Computed values

Li<sub>2</sub>FeP<sub>4</sub>O<sub>12</sub> [Pc, no. 7], element: Li / r²SCAN+U / average lithium binding energy 4.96 eV / V<sub>avg</sub> for 100% Li extraction 4.96 V / volume expansion on Li insertion, relative to the empty host 10.5 % / decomposition energy after full lithium extraction (negative if stable) 96 meV per atom